Computed values

Within optB86b-vdW, titanium-site aluminum in cubic Laves phase TiCo2 (1 in every 8 substituted) is found to have a density of states within about 0.4 eV of the Fermi energy of 1.415 states/eV per atom. Within DFT-r2SCAN, MoW3Cr9 [R3m, #160] is found to have a density of states within about 0.4 eV of the Fermi energy of 1.050 states/eV per atom and a mixing energy relative to W4Cr9 and Mo4Cr9 in the R-3m structure of -1.457 meV/atom.